Calculated properties

Crystal & Symmetry & Case & Theory & Remark & Isotropic hyperfine parameter a for ¹⁷O [MHz] & Anisotropic part b of the ¹⁷O hyperfine interaction (A∥ = a_iso + 2b) [MHz] \\
\hline
monoclinic HfO2 & P21/c & Ir on Hf's site, charge 0, spin 1/2, about C1 symmetry, nucleus: O with 1 Ir at 2.09 Å and 3 Hf at 2.17 to 2.29 Å, 2.09 Å from the atom with the most spin & r²SCAN on HSE06 geometries & in a test radical the isotropic part was over 25% off the all-electron value & -15.2 & -7.53 \\